Calculated properties

We ran harmonic transition-state theory on RPBE//rev-vdW-DF2 on the elementary step CH₃CH₂OH* → CH₃CH₂O* + H* on O-covered Mo(110) with 10.7 preadsorbed O atoms per nm² (1.12 nm² surface supercell) (remark: the layer has a lower arrangement that the search missed; any barrier to entering the layer is left out) and found that its log10 γ (reaction probability per gas-phase collision with the surface, no blocking by the layer, 300 °C) is -8.5. When the splitting of surface-bound H₂O into surface-bound OH and H on the rhodium (211) surface already carrying 1.7 ethylcyclopentadienyl ligands per square nanometer (1.78 nm² surface supercell) is calculated with harmonic transition-state theory on optB88-vdW//rev-vdW-DF2 (remark: the same calculation in rev-vdW-DF2 missed its lab check on clean surfaces' barriers; any barrier to entering the layer is left out), the log10 γ (reaction probability per gas-phase collision with the surface, no blocking by the layer, 300 °C) is -2.7. When O₃(a) → O₂(a) + O(a) on the Ir(111) surface with a preadsorbed oxygen density of 9.7 atoms/nm² (1.03 nm² surface supercell) is calculated with harmonic transition-state theory on RPBE//rev-vdW-DF2 (remark: the layer rearranges into a higher form than its reference, and a lower one may exist; the search may have missed a lower arrangement of the layer; the barrier may be too low, as DFT didn't follow the whole path; any barrier to entering the layer is left out), the log10 γ (reaction probability per gas-phase collision with the surface, no blocking by the layer, 300 °C) is -0.1. We ran harmonic transition-state theory on r²SCAN+rVV10//rev-vdW-DF2 on the decomposition of surface-bound CH₃CH₂OH to surface-bound CH₃CHOH and H on Ru(0001) with 2.9 coadsorbed CH₂CHCH₂ per nm² (1.02 nm² surface supercell) (remark: the same calculation in rev-vdW-DF2 missed its lab check on clean surfaces' barriers; any barrier to entering the layer is left out) and found that its log10 γ (reaction probability per gas-phase collision with the surface, no blocking by the layer, 300 °C) is -4.0. We ran harmonic transition-state theory on optB88-vdW//rev-vdW-DF2 on dissociation of adsorbed Si₂Cl₆ into SiCl₂SiCl₃* and Cl* on Si-terminated Mo₃Si(110) bearing 3.0 PF₃ per nm² (1.35 nm² surface supercell) (remark: the same calculation in rev-vdW-DF2 missed its lab check on clean surfaces' barriers; the layer rearranges into a higher form than its reference, and a lower one may exist; any barrier to entering the layer is left out; may be too fast, as any rise to the separated fragments isn't counted) and found that its log10 γ (reaction probability per gas-phase collision with the surface, no blocking by the layer, 300 °C) is -2.1. When the fragmentation of adsorbed SiH₃CH₃ into adsorbed SiH₂CH₃ and one hydrogen adatom on the Si-terminated (111) face of C54 TiSi₂ precovered with titanium at an areal density of 17.6 atoms/nm² (1.36 nm² surface supercell) is calculated with harmonic transition-state theory on rev-vdW-DF2 (remark: this method missed its lab check on clean surfaces' barriers; the program warned about an electronic state), the common logarithm of the reaction probability per molecule striking the surface from the gas at 300 °C is 0.0.